Formula & Space group & Method & Theoretical largest spacing between adjacent energy levels near the Fermi level [eV] & Theoretical energy gap between occupied and unoccupied states [eV] \\
\hline
SrGa$_4$O$_7$ & C2/c, no. 15 & HSE06 & 4.338 & 4.338 \\